| Crystal | Symmetry | Case | Functional | Formation energy in the +1 charge state with the Fermi level at the valence band maximum [eV] | Formation energy in the 0 charge state with the Fermi level at the valence band maximum [eV] | Formation energy in the -1 charge state with the Fermi level at the valence band maximum [eV] |
|---|---|---|---|---|---|---|
| CdAg4Si2S7 | No. 9 | substitutional P on the Si site, Wyckoff position 4a at (0.14, 0.19, 0.72), chemical potentials most favourable to the defect | r2SCAN with HSE06 band edges | -0.45 | 0.96 | 2.38 |